MgZn6O7 [Cm] by DFT-PBEsol => calculated largest energy gap near the Fermi level 0.899 eV, calculated HOMO-LUMO energy gap ΔE_HL 0.899 eV
Mg2Zn2S3Se [R3m] by r²SCAN+D4 => calculated largest energy gap near the Fermi level 2.568 eV, calculated HOMO-LUMO energy gap ΔE_HL 2.568 eV
SrPtH4 [Immm], Ag_Pt, 1-in-6 replacement by DFT (r2SCAN) => calculated largest energy gap near the Fermi level 2.032 eV, calculated HOMO-LUMO energy gap ΔE_HL 0.000 eV
PdTl2F6 [Fm-3m], Sn substituting for Tl, 1 in 8 by hybrid DFT (HSE06) (remark: doubtful) => calculated largest energy gap near the Fermi level 2.557 eV